Compound	Symmetry	System	Functional	Net spin on all the B atoms [electrons]	Net spin on all the Be atoms [electrons]	Net spin on all the N atoms [electrons]
h-BN	P63/mmc	Be on B's site next to Be on B's site, at the measured lattice, charge -1, spin 1/2, about C2 symmetry	HSE06	0.02	0.04	0.94